Calculated properties

SiO₂(101) (α-cristobalite, 4.9 single silanols/nm²), band of the antisymmetric Ge-O stretch of OH bonded to Ge (one mode per cell) at the reacting site before the step Ge-O-H* + Hf(NMe2)4 → Ge-O-Hf(NMe2)3* + HNMe2 (earlier: GeCl4 binds at O-H and loses Cl as HCl, then H2O replaces the grafted group's Cl with OH, releasing HCl (three times)), 1.6 nm² cell
functional: rev-vdW-DF2
average length of the stretching bonds: 1.762 Å